First-principles data

Boltzmann equation in r²SCAN+rVV10 predicts that CdAl₂SiN₄ in Pnma has a share of the lattice thermal conductivity that is tunnelling between modes at 300 K by the Boltzmann equation in r2SCAN of 0.98 %, a ratio of the best direction's lattice thermal conductivity to the worst's at 300 K by the Boltzmann equation in r2SCAN of 1.40, a lattice thermal conductivity in its worst direction at 300 K by the Boltzmann equation in r2SCAN of 29.68 W/(m K), a mean width of the phonons, as a share of their frequency, at 300 K by the Boltzmann equation in r2SCAN of 0.46 % and a mean lattice thermal conductivity in r2SCAN with dispersion forces at 300 K of 36.2 W/(m K). r²SCAN+rVV10 predicts that MoSb₂O₆ in P1̄ has a shear modulus of 39 GPa and a Young's modulus of 94 GPa. r²SCAN gives V₇Si₂N₁₀ in P6₃/mmc a volume of 9.1 Å³ per atom. r²SCAN+rVV10 predicts that the (001) surface of Hg3Te2I2 in Cmm2 (remark: may be polar) has a surface energy of 0.29 J/m². r²SCAN predicts that Pt8Te in I4/mmm has a share of sunlight that a flat surface absorbs of 28 %, a transmittance of daylight through a film 10 nm thick of 15 %, a plasmonic quality −ε1/ε2 at 633 nm of 0.59, a reflectance at 633 nm of 72 % and a contrast of the reflectance between polarisations at 633 nm of 0 points. r²SCAN+rVV10 gives GeSiS₃ in P2₁/c a magnetic moment of 0.00 μB per atom. r²SCAN gives Sn₃WO₆(021) in C2/m a surface energy of 0.28 J/m². As measured, CuAlO2 (delafossite, R-3m) has a thermal conductivity of 3.5 W/(m K) (298 K, bulk material). Boltzmann equation in r²SCAN gives 2H delafossite CuAlO₂ (temperature: 300, grain: 1000) a mean lattice thermal conductivity at 300 K by the Boltzmann equation in r2SCAN of 63.88 W/(m K), a lattice thermal conductivity in its worst direction at 300 K by the Boltzmann equation in r2SCAN of 55.22 W/(m K), a ratio of the best direction's lattice thermal conductivity to the worst's at 300 K by the Boltzmann equation in r2SCAN of 1.47, a mean width of the phonons, as a share of their frequency, at 300 K by the Boltzmann equation in r2SCAN of 1.39 %, a share of the lattice thermal conductivity that is tunnelling between modes at 300 K by the Boltzmann equation in r2SCAN of 0.35 % and a mean lattice thermal conductivity in grains of 1000 nm at 300 K by the Boltzmann equation in r2SCAN of 50.02 W/(m K).